DFT results

Within PBEsol ΔSCF on HSE06 geometries, a Si atom (bonded to 3 O at 1.63 Å and 1 Si at 2.39 Å; 1.4 Å from the defect's centre; 3.3 Å into the amorphous SiO2 from the interface) at an O vacancy (charge 0; 3.0 Å into the amorphous SiO2 from the interface) in a stack of orthorhombic Hf0.5Zr0.5O2(100) on amorphous SiO2 (remark: atoms' shifts narrowly missed their lab check; one small model of the interface; the alloy is an ordered stand-in; the frozen core made Si's shifts 12% too large in test molecules) is found to have an EB(Si 2p, with defect) − EB(Si 2p, same atom without defect) of -0.66 eV, a ΔEB^initial(Si 2p) vs. the same atom without the defect of -0.21 eV and a ΔEB^final(Si 2p), screening term only, vs. the same atom without the defect of -0.45 eV.